{"formula": "Hf₃Ge₂", "sg": "P4/mbm", "xc": "HSE", "average volume per atom [Å³/atom]": 18.8}
{"formula": "In2Ga2GeO8", "sg": "C2/m", "case": "-3% biaxial strain in the (001) plane, other dimensions held", "xc": "HSE06@PBE", "calculated band gap [eV]": 3.80}